DFT results

## 2H-WS2 (P63/mmc), carriers: holes
a calculation of masses (PBEsol's bands fitted to HSE06's, with spin-orbit coupling) results
assured N<sub>v</sub>*K* for holes (HSE06): 1
minimum vertical separation between the two highest valence bands near the VBM (HSE06): 0.69 eV